Computed values

Calculations on the aqueous cleavage of the Si-O bond of Si(OH)F2-OSi(OH)3 (a cluster model of SiO2) by two HF (3 further explicit waters, etchant at 1 mol/L, its parts already together, associative path) with B3LYP-D4/C-PCM (remark: this method missed its lab check) yield a Gibbs free energy increase at 25 °C between the two points that define the ωB97M-V barrier of 24.9 kJ/mol.
Calculations on Si-Si bond oxidation in an aqueous medium with HO2⁻ as the oxidant (silicon represented by a SiH2(SiH3)-SiH3 cluster) (no additional explicit water molecules, 1 M etchant, stepwise oxidation) with B3LYP-D4/C-PCM (remark: this method missed its lab check; with so few waters the barrier may be far off) yield a Gibbs free energy increase at 25 °C between the two points that define the ωB97M-V barrier of 14.2 kJ/mol.
Calculations on hydrolytic cleavage of the scandium–oxygen bond of the Sc2O3 model compound Sc(OH)2(H2O)-OSc(OH)2(H2O) by H3O⁺ in aqueous acid (hydrolytic pathway, 1 M etchant, 3 added explicit waters) with B3LYP-D4/C-PCM (remark: this method missed its lab check; the metal has fewer neighbors than in many solids, so may react far more easily than its film; the metal may hold too few waters; ωB97M-V's barriers on metals are below measured ones; forms with a further bridge, which can be much lower, were left out) yield a Gibbs free energy increase at 25 °C between the two points that define the ωB97M-V barrier of 43.2 kJ/mol.
Calculations on the aqueous cleavage of the Si-Si bond of SiH(NH2)2-SiH3 (a cluster model of silicon-rich nitride) by water (associative mechanism, in pure water, 3 extra water molecules treated explicitly) with B3LYP-D4/C-PCM (remark: this method missed its lab check) yield a Gibbs free energy increase at 25 °C between the two points that define the ωB97M-V barrier of 65.6 kJ/mol.
Calculations on the aqueous cleavage of the Si-Sb bond of Si(OH)3-SbH2 (a cluster model of antimony-doped silicon) by water (associative mechanism, in pure water, 3 extra water molecules treated explicitly) with B3LYP-D4/C-PCM (remark: this method missed its lab check) yield a Gibbs free energy increase at 25 °C between the two points that define the ωB97M-V barrier of 75.7 kJ/mol.
With B3LYP-D4/C-PCM, we obtain for the aqueous cleavage of the Si-O bond of Si(OH)2-O in the ring Si(OH)2O(SiH2O)4 (a cluster model of SiO2) by H3PO4 with H3O⁺ (3 further explicit waters, etchant at 1 mol/L, its parts already together, associative path) (remark: this method missed its lab check) a Gibbs free energy increase at 25 °C between the two points that define the ωB97M-V barrier of 55.6 kJ/mol.
With B3LYP-D4/C-PCM, we obtain for the Ge–H bond of the SiGe model cluster GeH(SiH3)2–H oxidized by aqueous H2O2 in the presence of NH3 (3 additional explicit water molecules, 1 M preassociated etchant, single-step oxidation) (remark: this method missed its lab check; B3LYP-D4 and ωB97M-V disagree, so the saddle may be misplaced; ωB97M-V's barriers for Ge and SiGe are far above those from measured etch rates) a Gibbs free energy increase at 25 °C between the two points that define the ωB97M-V barrier of 120.8 kJ/mol.
With B3LYP-D4/C-PCM, we obtain for the reaction of HF with Si(GeH3)(OH)2–GeH3 (model compound for SiGe) that cleaves the Si–Ge linkage in aqueous solution (associative pathway, 4 additional explicit waters, etchant concentration 1 mol/L) (remark: this method missed its lab check; ωB97M-V's barriers for Ge and SiGe are far above those from measured etch rates) a Gibbs free energy increase at 25 °C between the two points that define the ωB97M-V barrier of 62.5 kJ/mol.
Calculations on the aqueous oxidation of the Si-Ge bond of SiH2(GeH3)-GeH3 (a cluster model of SiGe) by HOCl (3 further explicit waters, etchant at 1 mol/L, one-step oxidation) with B3LYP-D4/C-PCM (remark: this method missed its lab check; only the oxidant's O transfer was searched, and its Cl transfer may be much faster; ωB97M-V's barriers for Ge and SiGe are far above those from measured etch rates) yield a Gibbs free energy increase at 25 °C between the two points that define the ωB97M-V barrier of 91.2 kJ/mol.
Calculations on the aqueous cleavage of the Ge-Ge bond of Ge(GeH3)2(OH)-GeH3 (a cluster model of germanium) by HF with H3O⁺ (3 further explicit waters, etchant at 1 mol/L, its parts already together, associative path) with B3LYP-D4/C-PCM (remark: this method missed its lab check; ωB97M-V's barriers for Ge and SiGe are far above those from measured etch rates) yield a Gibbs free energy increase at 25 °C between the two points that define the ωB97M-V barrier of 144.7 kJ/mol.
Calculations on the cleavage of the Mo–O bond by aqueous OH⁻ in the MoO2(OH)-OMoO2OH cluster model of MoO3 (hydrolytic pathway, 1 M etchant, 4 added explicit waters) with B3LYP-D4/C-PCM (remark: this method missed its lab check; the metal has fewer neighbors than in many solids, so may react far more easily than its film; the metal may hold too few waters; ωB97M-V's barriers on metals are below measured ones; forms with a further bridge, which can be much lower, were left out) yield a Gibbs free energy increase at 25 °C between the two points that define the ωB97M-V barrier of 62.8 kJ/mol.
With B3LYP-D4/C-PCM, we obtain for the wet-etch step in which aqueous F⁻ breaks the Ge-Si bond of the SiGe cluster model GeH2(SiH3)-SiH3 (extra explicit H2O: 4, etchant: 1 mol/L, pathway: direct, no adduct) (remark: this method missed its lab check; ωB97M-V's barriers for Ge and SiGe are far above those from measured etch rates) a Gibbs free energy increase at 25 °C between the two points that define the ωB97M-V barrier of 175.4 kJ/mol.
Calculations on the reaction of HF2⁻ with Si(CH2SiH3)(OH)2-OSiH3 in water that breaks the Si-O bond (cluster model of a low-k film or silane monolayer) (associative pathway, 3 additional explicit waters, etchant concentration 1 mol/L) with B3LYP-D4/C-PCM (remark: this method missed its lab check) yield a Gibbs free energy increase at 25 °C between the two points that define the ωB97M-V barrier of 66.4 kJ/mol.
Calculations on HF2⁻ attack on Si(SiH3)3–Cl (molecular model of silicon after a halogen etch) in water with rupture of the Si–Cl bond (associative pathway, 2 additional explicit waters, etchant concentration 1 mol/L) with B3LYP-D4/C-PCM (remark: this method missed its lab check; rough, as its top isn't a saddle) yield a Gibbs free energy increase at 25 °C between the two points that define the ωB97M-V barrier of 29.5 kJ/mol.
Calculations on cleavage of the Si–O bond of Si(CH3)(OH)2–OSi(OH)3, a molecular model of a low-κ organosilicate dielectric, by a pair of HF molecules in water (1 M pre-complexed etchant, +3 explicit H2O, associative route) with B3LYP-D4/C-PCM (remark: this method missed its lab check) yield a Gibbs free energy increase at 25 °C between the two points that define the ωB97M-V barrier of 60.7 kJ/mol.
With B3LYP-D4/C-PCM, we obtain for the SiH2(NH2)-H cluster (H-rich nitride or polysilazane model) with its Si-H bond oxidized by HO2⁻ in water (multistep oxidation in 1 M etchant with 3 extra explicit solvent waters) (remark: this method missed its lab check; probably overstates the barrier, as another protonated group would leave first) a Gibbs free energy increase at 25 °C between the two points that define the ωB97M-V barrier of 73.3 kJ/mol.